First-principles data

Calculations on β-Ga2O3 (C2/m) with Pb on 4.17% of the Ga sites (1.6×10²¹ cm⁻³) (periodic array of neutral dopants, site beside 6 O, at the undoped r2SCAN lattice, site symmetry m, no spin-orbit coupling) with LAK on r²SCAN geometries (remark: not checked against measurements; another form is close in energy, and other methods may prefer it) yield a doped-to-undoped conduction band velocity ratio at the filling level for one electron per dopant, corrected for supercell band folding of 0.95, a Bloch spectral weight of the unfolded CB where E_F would lie if each dopant donated one electron of 78 %, a proportion of conduction-band wavefunction weight on Pb sites at E_F assuming one electron per dopant of 4.0 % and a host CB weight on the substitution site before doping (at E_F for one electron per dopant) of 2.1 %.
Calculations on a C atom (in CHNiO2; bonded to H, 2 O and Ni) of the adsorbed product of the step O-Ni(C5H5)* + HCOOH → O-Ni(O2CH)* + CpH (earlier: NiCp2 binds at O-H and loses Cp as CpH) on α-cristobalite SiO2(101) with 4.9 single silanols per nm² (coverage 0.61 per nm²) with r²SCAN ΔSCF on r²SCAN+rVV10 geometries (remark: its lab check passed, but had no case like this; the product may have lower forms; less sure, as electrons probably drifted into a level that the hole pulls down) yield a binding energy E_b of the carbon 1s level with respect to the vacuum level of the surface without adsorbates (calibrated to one measured line) of 294.48 eV.
Calculations on splitting of chemisorbed AlClF into adsorbed AlCl and a fluorine adatom on Al-terminated NiAl(100) with RPBE//rev-vdW-DF2 (remark: this method puts whole depositions too far uphill) yield an energy of reaction with all species adsorbed separately of -0.56 eV.
Calculations on an O atom (bonded to 3 Al at 1.73 to 1.88 Å; 3.7 Å from the defect's centre; 5.4 Å into the amorphous Al2O3 from the other interface) at an O vacancy (charge 0; 4.4 Å into the amorphous Al2O3 from the interface) in a stack of amorphous Al2O3 on amorphous SiO2 with PBEsol ΔSCF on HSE06 geometries (remark: atoms' shifts narrowly missed their lab check; one small model of the interface; includes a wider rearrangement of the stack; atoms move off their sites) yield an O 1s core-level shift relative to the same atom in the defect-free structure of 0.77 eV, a contribution of initial-state effects to the oxygen 1s XPS shift compared with the same atom without the defect of 0.73 eV and an O 1s chemical shift due to final-state effects, relative to the same atom in the defect-free system of 0.04 eV.
Calculations on CH₃NCH₂(ads) on Mo₅Si₃(110) with Si termination with rev-vdW-DF2 (remark: this method missed its lab check on binding energies) yield a harmonic free energy of adsorption at 10 Pa and 200 °C of -0.86 eV, a harmonic free energy of adsorption at 10 Pa and 300 °C of -0.57 eV and a harmonic free energy of adsorption at 10 Pa and 400 °C of -0.29 eV.
Calculations on the etch step Br2(g) → Br (on a further Ge) + Br (on the site's own Ge), with the surface's Ge-Ge and Ge-Ge parted, and Ge-H formed (the first reaction of Br2 near the Ge-Ge chain bond of (*Ge)(*GeH)2GeH) on (110)-oriented germanium in which every top surface atom carries one H atom (1.36 nm² cell) with RPBE//r²SCAN+rVV10 (remark: not checked against measurements) yield a reactant adsorption energy (negative if bound) of -0.05 eV and an energy change on forming the product from the separated reactants of -0.34 eV.
With DD-PBE0 on HSE06 geometries, we obtain for Al on C's site next to Be on C's site in C (Fd-3m) (charge 0, spin 1/2, about Cs symmetry, nucleus: C with 4 C at 1.53 to 1.55 Å, 2.41 Å from the atom with the most spin) a ¹³C Fermi contact term a of 15.2 MHz, a dipolar part of the ¹³C hyperfine interaction, (A∥ − A_iso)/2 of 4.22 MHz and a site spin magnetisation (Voronoi-cell integration) of 0.030 electrons.
Calculations on As on O's site in monoclinic ZrO2 (P21/c) (on the O site with 3 Zr neighbours at a mean 2.09 Å, net spin 0 μB at charge +3 and 1 μB at charge +2, in a metastable form at charge +3) with r2SCAN (remark: it has rearranged away from the named sites; one charge is never the lowest (negative U); the host also self-traps holes; such energies were too low in their lab check) yield a vertical emission energy for radiative hole capture at charge state +2 of 0.65 eV and an optical ionization energy (vertical) for hole detrapping from charge +3 of 3.40 eV.